Computed values

## amorphous SiO2 with 4.1 OH/nm², band of the rock of CH3 bonded to O (2 modes per cell) at the reacting site after the step O-H* + SiMe3(OMe) → O-SiMe2(OMe)* + CH4, computational cell 1.5 nm² in area
DFT (PBEsol) results
remark: not checked against measurements; one small patch, and a learned potential made the glass; the product may have lower forms; rough, from few k-points
infrared intensity (per cell, summed over both in-plane directions): 11 km/mol

## H2O on the (111) face of rhodium precovered by N,N′-dimethylacetamidinate at 2.5 per nm², 1.57 nm² cell, Me-amd: N,N'-dimethylacetamidinate
rev-vdW-DF2 results
net Bader charge on the adsorbate: -0.07 e
work function change on adsorption: 0.21 eV
highest harmonic wavenumber of the adsorbate: 3614 cm-1

## monoclinic As2Se3, interstitial Co (Co_i)
r²SCAN+rVV10 with HSE06 band edges results
remark: a lower state may be missing; less sure for a partly filled d or f shell
transition level above valence band (+2/+1): 0.39 eV
transition level below conduction band (+2/+1): 1.61 eV

## wurtzite AlN (space group P63mc), Sc on Al's site next to Y on Al's site, in its lowest form at each charge
DD-r²SCAN results
remark: not checked against measurements
relaxation volume (charge 0): 19.3 Å³
slope of the formation energy with tensile biaxial strain in the (001) plane (charge 0): -523 meV/%
slope of the formation energy with tensile strain under uniaxial stress along [100] (charge 0, minimum over orientations): -191 meV/%
slope of the formation energy with tensile strain under uniaxial stress along [100] (charge 0, maximum over orientations): -184 meV/%

## adsorbed COOH on Ir(100)
optB88-vdW//rev-vdW-DF2 results
remark: the same calculation in rev-vdW-DF2 missed its lab check
formation energy (against H2O(g), CH4(g) and H2(g)): 0.75 eV

## MFM capacitor at V = 0 (film: Pca21 ZrO2 (001), both electrodes: TiN (111) with Ti termination), 8 cation planes thick, rock-salt TiN strained to fit the film, abrupt single-domain model, polarization counted from cubic fluorite, with 1/2 F added for each outermost cation at its top interface, polarized toward the top interface
PBEsol with a finer k-mesh on r²SCAN+rVV10 geometries results
remark: the same calculation in HSE06 missed its lab check
electron barrier (interface that the polarization points away from): 0.73 eV
electron barrier (interface that the polarization points toward): 0.70 eV
hole barrier (interface that the polarization points away from): 3.14 eV
hole barrier (interface that the polarization points toward): 3.17 eV

## gaseous Sc(OMe)3, name: trimethoxoscandium
G0W0@ωB97X-D3(BJ)//ωB97X-D3(BJ) results
remark: not checked against measurements
binding energy of occupied level 1 (counted from the highest, with levels of like energy grouped): 9.7 eV
binding energy of occupied level 2 (counted from the highest, with levels of like energy grouped): 10.1 eV
binding energy of occupied level 3 (counted from the highest, with levels of like energy grouped): 10.4 eV
binding energy of occupied level 4 (counted from the highest, with levels of like energy grouped): 14.6 eV
binding energy of occupied level 5 (counted from the highest, with levels of like energy grouped): 15.0 eV
binding energy of occupied level 6 (counted from the highest, with levels of like energy grouped): 15.0 eV

## H interstitial near SiO2 on both polar faces of GaN, 1.5 Å into the amorphous SiO2 from interface 1, the Ga face, (0001), of GaN against SiO2, bonded to 1 O at charge +1, bonded to 1 Ga at charge -1
HSE06 hybrid DFT results
remark: one site in one model; this method missed its lab check
transition level above valence band of GaN (+1/-1): 2.54 eV
transition level below conduction band of GaN (+1/-1): 0.67 eV
transition level above valence band of amorphous SiO2 (+1/-1): 3.59 eV
transition level below conduction band of amorphous SiO2 (+1/-1): 3.88 eV